DFT results

| crystal | system | theory | remark | d_NN(La–P) at q = 0 [Å] | lanthanum displacement from the lattice site in the 0 charge state [Å] |
|---|---|---|---|---|---|
| zinc-blende InP | lanthanum incorporated on the indium sublattice (La_In) | r2SCAN+rVV10 | this charge state isn't settled | 2.77 | 0.42 |